Computed values

[r²SCAN with HSE06 band edges] LaSiBO5 [P31], Eu replacing La (EuLa): unpaired electron count at charge 0 = 6, unpaired electron count at charge -1 = 7
[HSE06] SrxNi1−xO (x = 0.969) [Fm-3m], randomly substituted solid solution: calculated bandgap energy = 4.21 eV
[HSE06] chalcopyrite MgSiAs2 [I-42d], (101) surface, ending in half a plane of As over Mg, from the bulk band edges: EA = 3.16 eV
[HSE06] GdScO3(100) slab [Pnma], outermost layer 2 O, subsurface GdO, from the bulk band edges: EA = 0.87 eV